Ba$_4$Sb$_2$SiSe$_{11}$ in Cmc2$_1$, No. 36, (010) surface, terminated by Si over 2 Se and Se, from the bulk band edges | r2SCAN+rVV10 | electron affinity (EA) 4.05 eV
barium strontium calcium telluride (Ba$_3$SrCa$_2$Te$_6$) in C2/m, No. 12, (512) surface, terminated by BaCaTe$_2$ (out of Ba$_3$SrCa$_2$Te$_6$) over Ba$_3$SrCa$_2$Te$_6$, from the bulk band edges | r2SCAN+rVV10 | electron affinity (EA) 2.72 eV
Cu$_2$In$_2$Se$_3$S in C2, No. 5, fluorine atom occupying a sulfur lattice site (FS) | DFT-HSE06 | E(+1/0) - E$_{VBM}$ 0.88 eV | E$_{CBM}$ - E(+1/0) 0.00 eV
strontium metatantalate in Pnma, No. 62, (100) surface, terminated by 2 O over Sr, from the bulk band edges | DFT-HSE06 | ionization potential (IP) 7.71 eV
α-Ga$_4$GeO$_8$, (010) surface, terminated by Ga$_4$GeO$_8$ over Ga$_4$GeO$_8$, from the bulk band edges | DFT-r2SCAN | ionization potential (IP) 7.30 eV
RuNbO4 in I41md | DFT-r2SCAN | formation energy from the elements -2.12 eV/atom
barium lutetium oxide (Ba$_3$Lu$_2$O$_7$) in I4/mmm, No. 139, (001) surface, terminated by O over Ba | DFT-r2SCAN | azimuthally averaged tensile surface stress -0.2 N/m
Na$_2$MnGeO$_4$ in Pc, No. 7, (010) surface, terminated by NaMnO over O, O and Ge | r2SCAN+U | E$_{surf}$ 0.72 J/m²
rock salt cadmium sulfide, nickel atom occupying a cadmium lattice site (NiCd) | r2SCAN with HSE06 band edges | ZPL (h⁺ capture at q = 0) 0.65 eV | Franck-Condon shift d$_{FC}$ for capture of a hole by a center of charge 0 0.39 eV | ⟨ħω⟩ (h⁺ capture, initial q = 0) 9 meV | lower bound on the electron–phonon coupling strength (Huang–Rhys S) for hole capture at defect charge 0 44.8 | classical barrier for nonradiative hole capture in charge state 0 0.04 eV
scheelite SrWO4 in I41/a, Nb on W's site | DD-RSH-CAM (remark: further charges may be stable) | E(+1/0) - E$_{VBM}$ 2.62 eV | E$_{CBM}$ - E(+1/0) 5.30 eV | E(0/-1) - E$_{VBM}$ 2.85 eV | E$_{CBM}$ - E(0/-1) 5.07 eV
α-MnMoO4-type chromium vanadate in C2/m, No. 12, (001) surface, terminated by 2 O over Cr (out of CrO) and 2 O, from the bulk band edges | r2SCAN+U | ionization potential (IP) 7.32 eV
monoclinic ZrO2 in P21/c, C on O's site next to Ta on Zr's site | DFT-HSE06 (remark: at or just beyond a band edge in HSE06) | E(-1/-2) - E$_{VBM}$ 5.26 eV | E$_{CBM}$ - E(-1/-2) -0.05 eV
Ca-Cu-In compound CaCuIn$_2$ in Cmcm, No. 63, neutral missing copper atom (VCu), Cu-rich | DFT-r2SCAN | E$_f$ 0.58 eV
hexagonal lanthanum oxide, nitrogen-silicon pair (NO–SiLa) | PBE0 | E(+3/+2) - E$_{VBM}$ 2.38 eV | E(+2/0) - E$_{VBM}$ 2.48 eV | E(0/-2) - E$_{VBM}$ 5.14 eV
LiH, Schottky pair, rock-salt | DFT-HSE06 | unbound formation energy (fully charged constituents) 1.90 eV
gadolinium yttrium oxide (GdYO$_3$) in Pnma, No. 62, (012) surface, terminated by YO over O, from the bulk band edges | DFT-r2SCAN | ionization potential (IP) 4.94 eV
α-quartz-type gallium arsenate, chromium atom occupying a gallium lattice site (CrGa) | r2SCAN with HSE06 band edges | E(0/-1) - E$_{VBM}$ 5.23 eV | E$_{CBM}$ - E(0/-1) 0.17 eV | E(-1/-3) - E$_{VBM}$ 5.34 eV | E$_{CBM}$ - E(-1/-3) 0.06 eV
P4ON6 in Pnnm, C on O's site | DD-RSH-CAM | E(+1/0) - E$_{VBM}$ 1.14 eV | E$_{CBM}$ - E(+1/0) 6.59 eV | E(0/-1) - E$_{VBM}$ 3.99 eV | E$_{CBM}$ - E(0/-1) 3.74 eV | E(-1/-2) - E$_{VBM}$ 5.43 eV | E$_{CBM}$ - E(-1/-2) 2.31 eV
tetragonal WSi2 in I4/mmm, dilute Ge solute | DFT-r2SCAN (remark: it replaces Si) | enthalpy of solution at saturation 0.35 eV | ΔV on adding the solute 2.5 Å³ per solute atom
rock salt vanadium nitride, (210) surface, terminated by VN over VN | DFT-r2SCAN | sphere-integrated magnetic moment of the topmost vanadium atoms 0.69 μB
zinc oxide, lithium-nitrogen pair (LiZn–NO) | DFT-HSE06 (remark: the host may rearrange around Li_Zn–N_O(+2); Li_Zn probably holds its hole too weakly here; the host may rearrange around N_O(+3)) | complex binding energy (($\mathrm{Li_{Zn}}$-$\mathrm{N_{O}}$)$^{+2}$ formed from $\mathrm{Li_{Zn}}^{-1}$ + $\mathrm{N_{O}}^{+3}$, energy released on pairing) 2.25 eV
langasite-type Sr$_3$Al$_3$TaSi$_2$O$_{14}$, neutral missing oxygen atom (VO), site 2d at 1/3 2/3 0.79, O-rich | DFT-r2SCAN | unrelaxed defect formation energy 6.18 eV | variation of the total magnetic moment 0.0 μB
Rb2SnAs2 in Ibam, (110) surface, ending in Rb over As, from the bulk band edges | DFT-HSE06 | ionization potential (IP) 2.51 eV
germanium, bismuth-phosphorus pair (BiGe–PGe) | DFT-r2SCAN | E(d = 4.01 Å) − E(nearest pair) for q = +2 (lowest found) -0.11 eV | E(d = 4.71 Å) − E(nearest pair) for q = +2 (lowest found) -0.12 eV | E(d = 5.68 Å) − E(nearest pair) for q = +2 (lowest found) -0.16 eV
MoNBr$_3$ in P$\bar{1}$, No. 2 | r2SCAN+rVV10 | atomic volume 27.2 Å³ per atom
Al(OH)$_2$I·2H$_2$O in C2/c, No. 15, (100) surface, terminated by half a layer of H over H, from the bulk band edges | DFT-HSE06 | electron affinity (EA) 0.73 eV
rhombohedral lanthanum aluminate, hafnium-silicon pair (HfAl–SiAl) | DFT-r2SCAN | E(d = 5.36 Å) − E(nearest pair) for q = +2 (lowest found) 0.06 eV | E(d = 5.37 Å) − E(nearest pair) for q = +2 (lowest found) 0.07 eV
calcium titanium nitride (Ca$_4$TiN$_4$) in P$\bar{1}$, No. 2, titanium antisite on the calcium site (TiCa), site 2i at 0.26 0.77 0.52 | r2SCAN with HSE06 band edges (remark: further charges may be stable) | ZPL (h⁺ capture at q = +1) 1.91 eV | Franck-Condon shift d$_{FC}$ for capture of a hole by a center of charge +1 0.56 eV | ⟨ħω⟩ (h⁺ capture, initial q = +1) 56 meV | lower bound on the electron–phonon coupling strength (Huang–Rhys S) for hole capture at defect charge +1 9.9 | classical barrier for nonradiative hole capture in charge state +1 0.82 eV | E$_{em}$ (radiative h⁺ capture, initial charge +1) 1.35 eV
2H-WS2 in P63/mmc, N on S's site next to O on S's site | DFT-HSE06 (remark: N_S–O_S(0) has its parts in two layers; shallow levels aren't counted) | highest charge state in which the defect is stable 0 e
orthorhombic BeSiN2 in Pna21, N vacancy, site 4a at 0.08 0.62 0.37 | r2SCAN with HSE06 band edges | E(+3/+1) - E$_{VBM}$ 1.02 eV | E$_{CBM}$ - E(+3/+1) 5.48 eV | E(+1/0) - E$_{VBM}$ 4.57 eV | E$_{CBM}$ - E(+1/0) 1.93 eV | E(0/-1) - E$_{VBM}$ 5.04 eV | E$_{CBM}$ - E(0/-1) 1.46 eV
anatase titanium dioxide, strontium atom occupying a titanium lattice site (SrTi), in the growth that favours it most | r2SCAN with HSE06 band edges (remark: further charges may be stable) | defect formation energy at the valence band maximum (q = 0) 5.58 eV | defect formation energy at the valence band maximum (q = -1) 7.37 eV | defect formation energy at the valence band maximum (q = -2) 8.57 eV
BaHf(BO$_3$)$_2$ in R$\bar{3}$c, No. 167, gadolinium atom occupying a barium lattice site (GdBa) | DFT-HSE06 (remark: 4f levels left out) | E(+1/-1) - E$_{VBM}$ 5.23 eV | E$_{CBM}$ - E(+1/-1) 1.36 eV | E(-1/-3) - E$_{VBM}$ 5.91 eV | E$_{CBM}$ - E(-1/-3) 0.68 eV